Calculated properties

compound	space group	case	method	remark	result
regular network Zn-O bond near the interface of a-InGaZn4O7 with an a-HfO2 overlayer	-	1.9 Å into the amorphous InGaZn4O7 from interface 2, total charge 0, reaction: Zn-O + H2O → Zn-OH + H-O	HISS	one path at one site in one model; the top is that of the reactants' approach, before the bond breaks; not checked against measurements	barrier for the forward reaction 0.83 eV; reverse activation energy 0.37 eV
complex of hydrogen with silicon-site nitrogen close to where HfO2 meets (001)-oriented Si	-	2.1 Å deep in Si, interface 1, top HfO2/Si(001) interface	r²SCAN	one site in one model; its depth differs with its charge; includes a wider rearrangement of the stack; not checked against measurements	dissociation energy to release a free H atom with the Fermi level at the VBM of Si (positive if bound) 3.02 eV
O vacancy near the interface between amorphous Al2O3 and monolayer MoS2, Al2O3 on top	-	5.2 Å from interface 1 in a-Al2O3, coordinated by 3 Al	HSE06+D3(BJ)	one site in one model; shallow levels aren't counted; a lower structure may be missing	q (stable for all EF in the 1L-MoS2 gap) 2 e
Si2CN4	Aea2, No. 41	Be replacing Si, μ_Be − μ_Be(elemental) = -2.6 eV, μ_Si − μ_Si(elemental) = -2.98 eV	r2SCAN with HSE06 band edges	the host itself is unstable; the chemical potentials are unsure; not checked against measurements	formation energy at the VBM for charge state -2 7.03 eV; ΔHf (EF = E_VBM + Eg/2) 1.26 eV
clean m-HfO2(001)	-	etch step *HfF2 + HF(g) → *HfF2-F + H (on 1 O), where F is shared with Hf (HF splitting its H-F bond; once the site has reacted with 2 HF), 1.06 nm^2 surface supercell	ωB97M-V//r2SCAN+rVV10	not checked against measurements; other bonds change too; the surface is metastable, as it has a lower form	ΔE_rxn for the same dissociation from isolated reactants to the lowest-energy product located (not necessarily the bonding shown in the equation) -1.72 eV
H at an interstitial site near the interface between (001)-oriented bixbyite In2O3 and an amorphous Al2O3 overlayer	-	7.3 Å inside c-In2O3 (bixbyite) from interface #1, 1 O neighbours at charge +1, 2 In neighbours at charge -1	HSE	one site in one model; one charge is only metastable; its depth differs with its charge; this method missed its lab check; includes rebonding	reorganisation energy released in charge state +1 after vertical charge transition from 0 4.99 eV; ΔQ (+1/0) 7.4 amu^½ Å
O loss from adsorbed CH2C(O)CHCCH to give CH2CCHCCH* and O* on Al/Ir-terminated IrAl(110) with 11.7 atoms/nm² of predeposited Al	-	cell cross-section 1.02 nm^2	rev-vdW-DF2	this method missed its lab check on clean surfaces' barriers; the surface itself rearranges	ETS − EIS, with the adsorbed reactant as initial state 1.29 eV
Ir	Fm-3m, No. 225	decohesion at a (111) layer of rhodium atoms substituting for iridium, 3.91 Rh atoms/nm² (1 per 4 primitive surface cells), charge-neutral supercell, cleaved between atomic layers 2.22 Å apart	r²SCAN	not checked against measurements	W_sep(with Rh) − W_sep(pure) per Rh atom for rigid cleavage 0.01 eV; maximum traction under rigid separation 41.8 GPa; relative shift of the maximum traction from the pure-crystal value -1.5 %
*MoNI3 + *H → *MoNI2 + *HI over Mo/N-terminated β-phase Mo2N(001)	-	-	optB88-vdW//rev-vdW-DF2	the same calculation in rev-vdW-DF2 missed its lab check; the program warned about an electronic state; the barrier may be far too high, as the path may not begin at the reactant's lowest pose; the path's real top is probably higher; probably too high; only an estimate, as no saddle converged	ΔE‡ from the separately adsorbed reactants 2.26 eV
reaction Ni(tmeda)Cl2* + Al(N(CH3)2)2* → Ni(tmeda)Cl* + Al(N(CH3)2)2Cl* on Al-terminated NiAl(100)	-	tmeda: tetramethylethylenediamine	harmonic transition-state theory on RPBE//rev-vdW-DF2	the barrier may be far too high, as the path may not begin at the reactant's lowest pose	log10 of the site-normalized forward rate constant in s⁻¹ at unit coverages, 200 °C 0.5; log10 of the site-normalized forward rate constant in s⁻¹ at unit coverages, 300 °C 2.8; log10 of the site-normalized forward rate constant in s⁻¹ at unit coverages, 400 °C 4.5; log10 kb (s⁻¹ per site, unit coverages) at 300 °C -1.3
α-PdCl2(110)	-	reaction Pd(OH)2* → Pd vacancy + Pd(OH)2(g) at a top Pd atom (originally bonded to 4 Cl), 1.55 nm^2 surface supercell	RPBE//r2SCAN+rVV10	not checked against measurements	desorption energy of the etching product 2.62 eV
WC	P-6m2, No. 187	Sn diffusion by exchange with a vacancy, substitutional on the W site, paired with V_W	RPBE on r2SCAN geometries	not checked against measurements; activation energies built on it missed their lab check	activation energy for migration within the (001) plane 3.99 eV; Em (3D), upper bound 4.02 eV; peak energy of the highest impurity–vacancy exchange step, measured from the most strongly bound impurity–vacancy pair 1.30 eV
zinc blende BN	-	Be_i diffusion, path: the lowest for long-range travel, charge +2	HSE	not checked against measurements	E_mig 1.97 eV; ΔVm (> 0 if the migration barrier rises under compression) 0.9 Å3; ∂Em/∂ε_biax in the (001) plane, tensile strain positive -35 meV/%; (∂Em/∂ε)_min over orientations, uniaxial stress along [110], tension positive -52 meV/%; largest (most positive) strain coefficient of the migration energy among orientations, under uniaxial tension along [110] 17 meV/%
otherwise H-covered Ge(110)	-	band of the bend of GeH bonded to three Ge (mixed with the Ge-B stretch of BH2 bonded to Ge; 7 modes per cell) at the reacting site after the step BH3(g) → BH2* + H* (at two bonded surface atoms (bare Ge and bare Ge)), 1.4 nm² cell	rev-vdW-DF2	the product may have lower forms	mean harmonic wavenumber weighted by IR intensity 545 cm⁻¹
bilayer of BiTeBr (Br-Bi-Te from the bottom) on BiTeBr (Te-Bi-Br from the bottom) in AbC AbC stacking	-	bottom-up stacking notation, uppercase anions	optB86b-vdW	not checked against measurements	E_VBM − E_vac (top side) -5.801 eV; CB edge position vs. top vacuum level -4.236 eV
HfZrO4	Cmmm, No. 65	Li replacing Zr	HSE	-	minimum Li–O interatomic distance in charge state +3 1.80 Å; displacement of Li from the lattice site in charge state +3 1.52 Å; minimum Li–O interatomic distance in charge state +2 1.81 Å; displacement of Li from the lattice site in charge state +2 1.32 Å; minimum Li–O interatomic distance in charge state +1 1.85 Å; displacement of Li from the lattice site in charge state +1 0.99 Å
surface Mo–N(CH3)2 bond scission, Mo(N(CH3)2)4* → Mo(N(CH3)2)3* + N(CH3)2*, on Mo(321) with 10.8 preadsorbed O per nm²	-	cell cross-section 1.67 nm^2	harmonic transition-state theory on rev-vdW-DF2	this method missed its lab check on clean surfaces' barriers; the layer rearranges into a higher form than its reference, and a lower one may exist; the barrier may be far too high, as the path may not begin at the reactant's lowest pose; may be too fast, as any rise to the separated fragments isn't counted	log10 of the rate constant of the forward reaction in s⁻¹ at 200 °C 6.8; log10 of the rate constant of the forward reaction in s⁻¹ at 300 °C 7.8; log10 of the rate constant of the forward reaction in s⁻¹ at 400 °C 8.6
3-atom manganese nucleus on the clean RuAl(110) surface	-	most stable cluster geometry obtained, surface reaction not included	r2SCAN+rVV10	this method missed its lab check; the program warned about an electronic state; the slab's magnetism may be an artefact	Eb = [n E_adatom/slab − E_cluster/slab − (n − 1) E_slab]/n 0.14 eV; adatom detachment energy (one atom, final state an isolated adatom) 0.18 eV; per-atom atomisation energy of the adsorbed cluster into gas-phase atoms, leaving the clean slab 3.63 eV
pristine NiSi(010) in the Pnma setting with b as the smallest lattice parameter	-	C atom (bonded to H, O and 2 C) of intact adsorbed AlMe2(OiPr), adsorption density 0.44 nm⁻²	PBEsol ΔSCF on r2SCAN+rVV10 geometries	its lab check passed, but had no case like this; the thin slab distorts; the surface is metastable, as it has a lower form; at best metastable, as a reacted form is lower	C 1s core-level binding energy relative to EF (calibrated against one experimental peak) 286.67 eV
Lu2Ni2In	Cmmm, No. 65	in the setting with a < b	r2SCAN + Boltzmann transport	this method missed its lab check	electrical resistivity due to phonon scattering at 673 K, current along a 24.4 uOhm cm; electron-phonon resistivity at 673 K along [010] 79.4 uOhm cm; c-axis phonon-limited resistivity at 673 K 29.4 uOhm cm; phonon-limited electrical resistivity at 673 K, averaged over directions 34.3 uOhm cm
amorphous In-Zn-O with In:Zn = 1:2	-	O atom (neighbours Zn at 1.97 Å (which has 4 O), Zn at 2.03 Å (4 O), In at 2.11 Å (5 O), In at 2.31 Å (6 O); 2.23 Å from the defect) at an O vacancy (charge +2; the missing O was bonded to 2 In and 2 Zn; nearest metals Zn at 1.7 Å, In at 2.2 Å, In at 2.3 Å, Zn at 2.9 Å and Zn at 3.2 Å), smeared by 1 eV, energy axis anchored to the peak position measured for ZnO	r2SCAN with a full core hole	not checked against measurements; a learned potential made the glass	O K-edge absorption intensity at the top of peak 1 of 4 (as a cross section) 1.21 Mb; O K-edge absorption cross section at the 2nd of 4 peaks 0.62 Mb; σ_abs at the 3rd of 4 O K-edge peaks 0.44 Mb; O K-edge XAS intensity at the top of peak 4 of 4 (as a cross section) 0.38 Mb
wurtzite AlN	P63mc, No. 186	Li replacing Al complexed with Ga replacing Al, charge -2, atom: Ga with 4 N at 1.88 to 1.98 Å, part of the defect	PBEsol ΔSCF on r2SCAN geometries	such values missed their lab check, which had only other elements	Ga 2p core-level binding energy shift relative to substitutional Ga on the Al site in charge state 0 -1.13 eV
homogeneous gas-phase protolytic reaction between SiCl4 and CH3SH producing SiCl3SCH3 and HCl	-	-	transition-state theory with Eckart tunneling on ωB97M-V//ωB97X-D3(BJ)	this method missed its lab check on rates	log10 of the high-pressure-limit rate constant (cm³ molecule⁻¹ s⁻¹) at 100 °C -32.6; log10 of the high-pressure-limit rate constant (cm³ molecule⁻¹ s⁻¹) at 200 °C -28.7; log10 of the high-pressure-limit rate constant (cm³ molecule⁻¹ s⁻¹) at 300 °C -26.1; log10 of the high-pressure-limit rate constant (cm³ molecule⁻¹ s⁻¹) at 400 °C -24.2
zinc blende AlAs	F-43m, No. 216	Zn interstitial defect, in the energetically most favorable arrangement on its migration route	HSE	a rival form or path lies close; not checked against measurements	relaxation volume of the defect with charge 0 13.0 Å3
non-crystalline In–Ga–Zn oxide with [In]:[Ga]:[Zn] = 2:3:1	-	In atom (bonded to 6 O at 2.06 to 2.37 Å), melt-quench model no. 3, without defects	HSE06 on r2SCAN geometries	such values missed their lab check, which had only other elements; a learned potential made the glass; the sign means little, as η is near 1	¹¹⁵In C_Q -217 MHz
reaction IrCl(CO)3* → Ir(CO)3* + Cl* on Si-terminated IrSi(011) (axes b < a < c) precovered with 7.6 Cl per nm²	-	cell cross-section 1.57 nm^2	rev-vdW-DF2	this method missed its lab check on clean surfaces' barriers; the barrier may be far too high, as the path may not begin at the reactant's lowest pose; the layer rearranges into a higher form than its reference, and a lower one may exist	ETS − E(gas-phase reactant) 0.14 eV
Sb-doped 2H-MoSe2 (P63/mmc) with 1% of Se sites substituted (3.2×10²⁰ cm⁻³)	-	bulk layered structure, periodically repeated neutral impurities, r2SCAN+rVV10 lattice of the pure host, spin-orbit coupling not included	LAK on r2SCAN+rVV10 geometries	not checked against measurements	VBM energy of the doped crystal relative to the pristine VBM, after alignment at the host cores 0.042 eV; spectral weight retained by the valence band edge 96 %; projection of the VBM state onto Sb 2.2 %; doping-induced conduction band edge shift (aligned at the host cores) 0.010 eV; unfolded spectral weight of the conduction band minimum 99 %; Sb share of the CB edge 0.2 %
surface reaction CH3OH* → CH3O* + H* over Rh(111) in the presence of 1.3 adsorbed acac groups per nm²	-	1.57 nm² cell, acac: acetylacetonate	r2SCAN+rVV10//rev-vdW-DF2	the same calculation in rev-vdW-DF2 missed its lab check on clean surfaces' barriers; any barrier to entering the layer is left out; the slab's lower magnetic state isn't used	ETS − E(gas-phase reactant) -0.03 eV
wurtzite Al0.75Sc0.25N alloyed with Zn and Zr at 8.33% and 8.33% of the cation sites, respectively	-	zero external stress, single Al28Sc12Zr4Zn4N48 SQS cell, concerted ferroelectric switching via layered hexagonal geometry	GGA-PBEsol	not checked against measurements	barrier height for polarization switching 50.6 meV per formula unit; ΔE(reversed − initial), same dopant site occupancy 4.7 meV per formula unit; ½ΔP on switching, c-axis component 105.5 μC/cm2
amorphous In-Zn-O with In:Zn = 5:1	-	In atom (bonded to 5 O; 2.87 Å from the defect) at interstitial H (charge -1; as a hydroxyl; nearest metals In at 2.4 Å, Zn at 2.5 Å, In at 2.7 Å, In at 2.9 Å and In at 2.9 Å)	LAK on r2SCAN geometries	such values missed their lab check, which had only other elements; a learned potential made the glass; it may ionize in a larger cell; metals trap two of the electrons, and in HSE06 such forms are almost never as stable as charge +1	¹¹⁵In C_Q 122 MHz
B-O cleavage by aqueous OH⁻ etchant in a B(OH)2-OSi(OH)3 cluster model of BSG (borosilicate glass)	-	no further explicit waters, etchant at 1 mol/L, associative path	ωB97M-V/SMD//B3LYP-D4	this method missed its lab check; with so few waters the separated reactants lie too high, so the etchant seems too reactive	electronic energy of the pre-reaction complex with respect to the separated reactants -106.2 kJ/mol; E_elec rel. to isolated reactants (TS1, B-O formation/H transfer) -70.2 kJ/mol; electronic energy change on forming the intermediate adduct from the isolated reactants -117.5 kJ/mol; TS2 electronic energy (B-O bond breaks, vs. free reactants) -62.9 kJ/mol; ΔE_elec of the product complex vs. separated reactants -104.7 kJ/mol
one Cr atom on a suspended 1H-MoS2 monolayer having a single upper-face S vacancy, with 6% biaxial tensile strain	-	-	r2SCAN+rVV10	not checked against measurements; from below, a trap on the path costs more to leave	penetration barrier from above, relative to the landing site 0.91 eV; permeation barrier through the sheet from the lower side, relative to the adsorption site where the atom lands 0.45 eV